First-principles data

Calculations on MgSc2SnO6 in Imm2 with LAK (remark: doubtful: it includes the strain energy of another functional's geometry) yield an enthalpy of formation of -2.97 eV atom⁻¹.
Calculations on Tl<sub>2</sub>Ga<sub>2</sub>SeTe<sub>3</sub> in #65 with DFT (PBE) yield an enthalpy of formation of -0.41 eV atom⁻¹.
With PBE+D3(BJ)-ATM+SOC, we obtain for HfZrMoN<sub>3</sub> in #156 an enthalpy of formation of -1.27 eV atom⁻¹.
With revPBE, we obtain for Hf<sub>4</sub>NbN<sub>5</sub> in #139 (remark: doubtful: it includes the strain energy of another functional's geometry) an enthalpy of formation of -1.60 eV atom⁻¹.
With MACE-MPA-0 (machine-learned potential), we obtain for TaMo<sub>2</sub>W<sub>4</sub>Al in #123 an enthalpy of formation of 0.04 eV atom⁻¹.
With MACE-MPA-0 (machine-learned potential), we obtain for MnFe<sub>4</sub>Pt<sub>2</sub>Ni<sub>3</sub> in #6 an enthalpy of formation of -0.12 eV atom⁻¹.
Calculations on Cu2AsBr in P3m1 with DFT (PBEsol) yield an enthalpy of formation of -0.01 eV atom⁻¹.
As measured, TaN (phase not stated) has a formation enthalpy of -252.3 kJ/mol, or -1.307 eV/atom (298 K). With PET-MAD-S 1.6 (machine-learned potential), we obtain for δ-tantalum(III) nitride in #225 an enthalpy of formation of -0.98 eV atom⁻¹.
Calculations on NaCuSn in #194 with DFT (PBE) yield an enthalpy of formation of -0.03 eV atom⁻¹.
Calculations on lead hafnium oxide in #99 with MS2 yield an enthalpy of formation of -2.70 eV atom⁻¹.
With MACE-MPA-0 (machine-learned potential), we obtain for LaScAl<sub>2</sub>O<sub>6</sub> in #164 an enthalpy of formation of -3.25 eV atom⁻¹.
With DFT-LDA, we obtain for YScGaN<sub>3</sub> in #156 an enthalpy of formation of -1.51 eV atom⁻¹.
In the lab, ZnSiO3 (orthorhombic, Pbca) shows a formation enthalpy of -1232 kJ/mol. Calculations on zinc metasilicate in #8 with PBE+D3(BJ) (remark: doubtful: it includes the strain energy of another functional's geometry) yield an enthalpy of formation of -1.96 eV atom⁻¹.
Calculations on Mn<sub>2</sub>Ni<sub>4</sub>HgSi in #166 with optB88-vdW (remark: doubtful: it includes the strain energy of another functional's geometry) yield an enthalpy of formation of -0.08 eV atom⁻¹.
With MACE-MPA-0 (machine-learned potential), we obtain for WHf2ReS5Se3 in Pm (remark: doubtful: it includes the strain energy of another functional's geometry) an enthalpy of formation of -0.88 eV atom⁻¹.
Calculations on ordered AlP<sub>0.5</sub>As<sub>0.5</sub> in #160 with r2SCAN meta-GGA (remark: doubtful: it includes the strain energy of another functional's geometry) yield an enthalpy of formation of -0.68 eV atom⁻¹.
Calculations on HfNbW2Si4 in Pmm2 with PET-OMat-S (machine-learned potential) yield an enthalpy of formation of -0.21 eV atom⁻¹.
With DFT (PBEsol), we obtain for HfVO4 in P21/c an enthalpy of formation of -2.98 eV atom⁻¹.
With PET-OMAD-S (machine-learned potential), we obtain for ordered Sc<sub>0.75</sub>In<sub>0.25</sub>N in #221 an enthalpy of formation of -1.48 eV atom⁻¹.
With PBE+U, we obtain for Na<sub>2</sub>SnV<sub>3</sub>O<sub>8</sub> in #9 an enthalpy of formation of -2.27 eV atom⁻¹.
Calculations on TaIr<sub>2</sub>WO<sub>8</sub> in #35 with r2SCAN meta-GGA yield an enthalpy of formation of -1.79 eV atom⁻¹.
Calculations on PbCaSb<sub>4</sub>O<sub>12</sub> in #162 with DFT (PBE) yield an enthalpy of formation of -1.40 eV atom⁻¹.
Calculations on Zn2TiGeO6 in R3 with DFT (PBEsol) yield an enthalpy of formation of -2.05 eV atom⁻¹.
With PET-OMat-S (machine-learned potential), we obtain for ordered Hf<sub>0.2</sub>Zr<sub>0.8</sub>N in #87 an enthalpy of formation of -1.82 eV atom⁻¹.
In the lab, Nb2O5 (phase not stated) shows a formation enthalpy of -454 kcal/mol (298 K). With DFT (PBE), we obtain for niobia in #59 (remark: doubtful: it includes the strain energy of another functional's geometry) an enthalpy of formation of -2.71 eV atom⁻¹.
With DFT-LDA, we obtain for AlBN<sub>2</sub> in #189 (remark: doubtful: it includes the strain energy of another functional's geometry) an enthalpy of formation of -1.21 eV atom⁻¹.
With LAK, we obtain for RbLiPb<sub>2</sub>Cl<sub>6</sub> in #123 (remark: doubtful: it includes the strain energy of another functional's geometry) an enthalpy of formation of -1.54 eV atom⁻¹.
Calculations on AgInPt3O8 in R3m with DFT (PBE) (remark: doubtful: it includes the strain energy of another functional's geometry) yield an enthalpy of formation of -0.61 eV atom⁻¹.
Calculations on BaCd<sub>2</sub>CTe in #156 with MS2 (remark: doubtful: it includes the strain energy of another functional's geometry) yield an enthalpy of formation of 0.05 eV atom⁻¹.
Calculations on Mg4Zn3O7 in C2/m (C2/m order with 52% unlike pairs) with MACE-MPA-0 (machine-learned potential) yield an enthalpy of formation of -2.24 eV atom⁻¹.
With PET-OMat-S+D3(BJ) (machine-learned potential), we obtain for MgCdTe2 in Pmn21 an enthalpy of formation of -0.58 eV atom⁻¹.
Calculations on Na<sub>2</sub>Bi<sub>2</sub>Se<sub>3</sub>S in #44 with LAK (remark: doubtful: it includes the strain energy of another functional's geometry) yield an enthalpy of formation of -0.74 eV atom⁻¹.